DFT results

According to GGA-PBE, zinc-blende AlP (space group F-43m) has a computed E_g of 1.6 eV. In experiments on AlP (F-43m), the band gap is 2.45 eV (300 K, indirect).
According to PBEsol+D3(BJ)-ATM, LiZrNbAg (space group Pmm2) (under biaxial strain of +2% in the (100) plane) has an electronic density of states near the Fermi level (within about 0.2 eV) of 0.918 states/eV per atom and an average in-plane stress (tensile positive) of 3.526 GPa.
At the PET-OMAD-S (machine-learned potential) level, ScPb2NbO6 (space group Amm2) (under biaxial strain of -2% in the (100) plane) shows an energy relative to the unstrained structure of 6.734 meV atom⁻¹ and an average in-plane stress (tensile positive) of -4.195 GPa.
According to HSE06@PBE, barium disulfide (space group C2/c) has a computed minimum direct band gap of 2.608 eV.
At the MACE-MPA-0+D3(BJ) (machine-learned potential) level, Pb2ZrTiO6 (space group P4mm) shows an atomic volume of 14 Å^3/atom.
At the GGA-PBEsol level, cubic tin dioxide (space group Pa-3) (under biaxial strain of +1% in the (111) plane) shows a computed E_g of 0.3 eV. As measured, unstrained SnO2 (rutile, P42/mnm) has a band gap of 3.5 eV.
According to PW91, a two-dimensional (2D) nanosheet of CoBrCl has an ionization potential of 6.1 eV.
At the SevenNet-0 (machine-learned potential) level, FePtNi2 (space group Pmm2) (under biaxial strain of -4.5% in the (001) plane) shows an atomic volume of 12 Å^3/atom.